First-principles data

When C6H6-precovered Mo(110) (1.7 C6H6 per nm²) with adsorbed CH3CH(CH3)OH (1.75 nm² surface supercell) is calculated with rev-vdW-DF2, the shortest bond from adsorbate O to surface Mo is 2.37 Å, the C-C bond length within the adsorbate is 1.51 Å and the C-O bond length within the adsorbate is 1.49 Å.